Computed values

Cr2Ga in I4/mmm was studied in r2SCAN meta-GGA (remark: without LO-TO splitting), where its ω$_{max}$(Γ) equals 380 1/cm.